Calculated properties

Within DFT-r2SCAN, an O vacancy with added SH near the interface of amorphous HfO2 on amorphous In2O3 (0.6 Å into the amorphous In2O3 from interface 1) (remark: one site in one model; the glass itself may hold the carrier; the passivant doesn't stay bonded at the defect; includes a wider rearrangement of the stack; its depth differs with its charge; the same calculation in HSE06 missed its lab check) is found to have an Et − Ev (+5/+3), a-In2O3 of 0.50 eV.